Calculated properties

Y8SbAs3Te4 in R-3m, neutral point defect V_Te (site 1 of 2), 32 atoms per supercell, pure elements as reference by MACE-MPA-0 (machine-learned potential) → formation energy 3.6 eV
Rh6In3B2Sn2 in P-62m, neutral Sn-on-In antisite, 26-atom cell by DFT-r2SCAN → mean outward shift of the defect site's first shell of neighbours -0.018 Å, largest shift of a host atom 0.035 Å
NbWMo6 in P4/mmm, neutral point defect V_Mo (site 3 of 3), 32 atoms per supercell, pure elements as reference by OFR2 (remark: doubtful: it includes the strain energy of another functional's geometry) → formation energy 3.4 eV
Cu3AgZn2Si2S8 in C2 by DFT-HSE06 → theoretical band gap 2.9 eV
Mo6CoAg in Pm-3, point defect Pt_Ag, 1/4 substitution by DFT-PBEsol → substitution energy -2.1 eV
Ag7Cu2 (100) surface in P-1, d_slab = 19.2 Å by MEAM (force field) (remark: doubtful: a label or description may not fit the structure that was computed) → surface energy 1.0 J/m2
Hf3Co4Ge2Si2 in Immm by DFT-r2SCAN → formation energy -0.7 eV/atom
Ga2Al6N7P in P3m1 by optPBE-vdW → density of states within about 0.4 eV of the Fermi level 0.061 states/eV per atom
Cs2NbClI5 in I4mm, neutral point defect V_Cl, 36 atoms per supercell, pure elements as reference by DFT-HSE06 (remark: doubtful: it includes the strain energy of another functional's geometry) → formation energy 2.5 eV
ordered NbW0.5Mo0.5Si4 in Cmm2, neutral point defect V_Nb (site 1 of 2), simulation box of 36 atoms by r2SCAN+SOC → density of states within about 0.4 eV of the Fermi level 0.293 states/eV per atom
GdAu2In in Fm-3m by DFT-HSE06 → magnetic moment 1.8 μB/atom
ordered Cd0.5Hg0.5S0.5Se0.5 in Cm by DFT-PBEsol → theoretical gap between filled and empty levels 0.000 eV